First-principles data

According to DFT-PBE, wurtzite CuCl (P63mc) (-3% biaxial strain in the (0001) plane) has a strain energy of 7.655 meV per atom and an average in-plane stress (tensile positive) of -1.635 GPa.
According to optB88-vdW, GaIr4Zr2Sr2 (C2/m, #12) has a density of electronic states g(E) within roughly 0.2 eV on either side of the Fermi level of 0.565 states/eV per atom.
According to DFT-PBE, ordered ZnS0.6Se0.4 (R3m, #160) (uniaxial [1-100] strain of +1%) has a strain energy of 0.555 meV per atom and a uniaxial stress σ (positive in tension) of 0.815 GPa.
According to WC, PbTlCl2Br (Pmma, #51) has a calculated energy gap of 2.0 eV.
According to SevenNet-l3i5 (machine-learned potential), ordered Hf0.25Ti0.75Se2 (Cm, #8) has an average volume per atom of 24 A^3/atom.
According to DFT-r2SCAN, MoW2O9 (Cmmm, #65) (-0.75% equibiaxial strain in (001)) has a strain energy of 2.834 meV per atom and an average in-plane stress (tensile positive) of -3.690 GPa.
According to DFT-PBEsol, CoNiAl2 (P4/mmm) (+2% biaxial strain in the (001) plane) has a density of electronic states g(E) within roughly 0.2 eV on either side of the Fermi level of 0.488 states/eV per atom, an average electron speed at the Fermi level of 4.606 10⁵ m/s, a spin polarisation in the vicinity of the Fermi level of 17.75 %, a maximum atom-resolved spin moment of 0.472 Bohr magnetons and an average in-plane stress (tensile positive) of 2.116 GPa.
According to HSE03, zinc-blende SiGe (F-43m) has a calculated energy gap of 1.0 eV. Measurements on Si0.5Ge0.5 (alloy, amorphous) find an optical gap of 1.43 eV (film, hydrogenated a-Si,Ge:H, about 50 at.% Ge, magnetron sputtered, Tauc plot).
According to DFT (LDA), TiNbSi4 (Amm2, #38) has an average volume per atom of 14 A^3/atom.
According to DFT-PBE, BeCa3F8 (Cmmm, #65) has an average volume per atom of 13 A^3/atom.
According to GLLB-SC, Ga3PAs2 (Pmm2, #25) has an electron band mass of 0.08 m_0.
At the MACE-MPA-0 (machine-learned potential) level, ordered Ga0.5Al0.5BN2 (P3m1, #156) (-0.75% equibiaxial strain in (0001)) shows a strain energy of 1.607 meV per atom and an average in-plane stress (tensile positive) of -4.139 GPa.